Simulation summary

- Al2PSb (P3m1), -3% uniaxial strain along [11-20]: PET-OMat-S (machine-learned potential) mean atomic volume 24.8 Å³/atom